{"compound": "MgCdHf2O6", "space_group": "Amm2", "method": "r2SCAN+D3(BJ)", "remark": "doubtful: the cell and its end members may not have kept one structure", "ΔH_mix relative to CdHfO3 (Cmcm) and MgHfO3 (Cmcm) [meV/atom]": 8.195}